DFT results

Calculations on W2CuGaAl4 (space group P-4m2) with r²SCAN yield a total magnetic moment per atom of 0.00 Bohr magnetons per atom.

Calculations on hexagonal CuBaGe (space group P6_3/mmc, hexagonal) with GGA-PBEsol yield a total magnetic moment per atom of 0.00 Bohr magnetons per atom.

Calculations on orthorhombic Au7Rb3 (space group Cmmm, orthorhombic) with r²SCAN yield a total magnetic moment per atom of 0.00 Bohr magnetons per atom.

With r²SCAN+rVV10, we obtain for Ti3SeS5 (space group Pmn21) a total magnetic moment per atom of 0.00 Bohr magnetons per atom.

With r²SCAN+D4, we obtain for RhBi2 (space group P-1) a total magnetic moment per atom of 0.00 Bohr magnetons per atom.

With r²SCAN, we obtain for monoclinic Cu2Si2As3P (space group C2, monoclinic) a total magnetic moment per atom of 0.00 Bohr magnetons per atom.

With r²SCAN, we obtain for chalcopyrite-type CuPN2 a total magnetic moment per atom of 0.00 Bohr magnetons per atom.

With HSE, we obtain for rhombohedral BaGeAs2O6 (space group R-3, rhombohedral) a total magnetic moment per atom of 0.00 Bohr magnetons per atom.

Calculations on CuGeSi3As3 (space group Cm) with r²SCAN yield a total magnetic moment per atom of 0.00 Bohr magnetons per atom.

Calculations on GaRe2Se5 (space group P-1) with r²SCAN+rVV10 yield a total magnetic moment per atom of 0.00 Bohr magnetons per atom.

With r²SCAN+rVV10, we obtain for trigonal AlIn7Li4Ge4Sb4 (space group P3m1, trigonal) a total magnetic moment per atom of 0.00 Bohr magnetons per atom.

Calculations on rhombohedral AlGeS (space group R-3m, rhombohedral) with r²SCAN+D4 yield a total magnetic moment per atom of 0.00 Bohr magnetons per atom.

Calculations on rhombohedral PbGe2I6 (space group R-3, rhombohedral) with r²SCAN+rVV10 yield a total magnetic moment per atom of 0.00 Bohr magnetons per atom.

With r²SCAN+rVV10, we obtain for NaLi2In3Se3S3 (space group P31m) a total magnetic moment per atom of 0.00 Bohr magnetons per atom.

With DFT-LDA, we obtain for orthorhombic CoCaB4 (space group Cmmm, orthorhombic) a total magnetic moment per atom of 0.00 Bohr magnetons per atom.

Calculations on NaCaHgBi (space group F-43m) with r²SCAN+rVV10 yield a total magnetic moment per atom of 0.00 Bohr magnetons per atom.

With r²SCAN, we obtain for LuBi3O6 (space group Ia-3) a total magnetic moment per atom of 0.00 Bohr magnetons per atom.

Calculations on trigonal Sn3SbTe2 (space group P-3m1, trigonal) with r²SCAN+rVV10 yield a total magnetic moment per atom of 0.00 Bohr magnetons per atom.

With r²SCAN, we obtain for orthorhombic HfOBr2 (space group Imm2, orthorhombic) a total magnetic moment per atom of 0.00 Bohr magnetons per atom.

With r²SCAN+rVV10, we obtain for chalcopyrite lithium gallium ditelluride a total magnetic moment per atom of 0.00 Bohr magnetons per atom.

Calculations on tetragonal V3SiB6O12NI (space group I-4c2, tetragonal) with r²SCAN+U (remark: the magnetic order is undecided) yield a total magnetic moment per atom of 0.00 Bohr magnetons per atom.

Calculations on orthorhombic VCu3SeS3 (space group Cmc2_1, orthorhombic) with r²SCAN+rVV10 yield a total magnetic moment per atom of 0.00 Bohr magnetons per atom.

Calculations on ReAl2Sn (space group P21/c) with r²SCAN yield a total magnetic moment per atom of 0.00 Bohr magnetons per atom.

Calculations on Au2S (space group Pn-3m) with r²SCANh yield a total magnetic moment per atom of 0.00 Bohr magnetons per atom.